With harmonic transition-state theory on RPBE//rev-vdW-DF2, we obtain for the reaction AlH3(N(CH3)3)* → AlH3* + N(CH3)3* on Ru(0001) precovered with 13.8 Al per nm² (1.02 nm² surface supercell) (remark: the surface itself rearranges; no saddle, as the path falls straight to the products; may be too fast, as any rise to the separated fragments isn't counted) a log10 of the reaction probability per collision from the gas (300 °C) of -6.1.

With harmonic transition-state theory on RPBE//rev-vdW-DF2, we obtain for the surface reaction CH3CH2OH_ads → CH3CHOH_ads + H_ads on Rh(111) with 9.9 × 10¹⁴ cm⁻² of preadsorbed CO (1.01 nm² surface supercell) (remark: the barrier may be too high, as the path starts above the reactants' lowest state; the barrier may be too low, as DFT didn't follow the whole path; any barrier to entering the layer is left out) a log10 of the reaction probability per collision from the gas (300 °C, if the layer doesn't block it) of -14.8.

With harmonic transition-state theory on rev-vdW-DF2, we obtain for the reaction Mo(PhEt)2* → Mo(cyclo[C(CHCH3)CHCHCHCHCH])(PhEt)* + H* on Mo(110) precovered with 4.6 CN per nm² (1.75 nm² cell, PhEt: ethylbenzene) (remark: this method missed its lab check on clean surfaces' barriers; any barrier to entering the layer is left out) a log10 of the reaction probability per collision from the gas (300 °C, if the layer doesn't block it) of 0.0.

With harmonic transition-state theory on r2SCAN+rVV10//rev-vdW-DF2, we obtain for the reaction MoCl5* → MoCl4* + Cl* on Si-terminated Mo3Si(110) precovered with 5.2 I per nm² (1.35 nm² cell) (remark: the same calculation in rev-vdW-DF2 missed its lab check on clean surfaces' barriers; any barrier to entering the layer is left out; may be too fast, as any rise to the separated fragments isn't counted) a log10 of the reaction probability per collision from the gas (300 °C, if the layer doesn't block it) of 0.0.

With harmonic transition-state theory on r2SCAN+rVV10//rev-vdW-DF2, we obtain for AlH3* dissociation to AlH2* + H* on the IrAl(110) surface exposing both Al and Ir (remark: the same calculation in rev-vdW-DF2 missed its lab check on barriers) a log10 of the reaction probability per collision from the gas (300 °C) of 0.0.

With harmonic transition-state theory on optB88-vdW//rev-vdW-DF2, we obtain for the reaction N2* → 2 N* on Si-terminated tetragonal MoSi2(112) precovered with 16.9 Si per nm² (1.24 nm² surface supercell) (remark: the same calculation in rev-vdW-DF2 missed its lab check on clean surfaces' barriers; the layer has a lower arrangement that the search missed; the surface itself rearranges; counts from the reactant's rearranged layer) a log10 of the reaction probability per collision from the gas (300 °C) of -7.1.

Calculations on the fragmentation of surface-bound AlH(CH3)2 into AlH(CH3) and CH3 adsorbates on Al-terminated θ-CuAl2(001) after preadsorption of 6.8 × 10¹⁴ CH3/cm² (1.46 nm² surface supercell) with harmonic transition-state theory on rev-vdW-DF2 (remark: this method missed its lab check on clean surfaces' barriers; the saddle has no imaginary mode on a rigid slab; the surface itself rearranges; the layer rearranges into a higher form than its reference, and a lower one may exist) yield a log10 of the reaction probability per collision from the gas (300 °C, if the layer doesn't block it) of -4.2.

Calculations on the elementary step SiFI3* → SiI3* + F* on the Si-terminated (011) surface of MnP-type RhSi (axes b < a < c) with harmonic transition-state theory on RPBE//rev-vdW-DF2 (remark: the path may rise further; only an estimate, as no saddle converged; a reactant or product has no intact minimum; further bonds break past the saddle) yield a log10 of the reaction probability per collision from the gas (300 °C) of -11.9.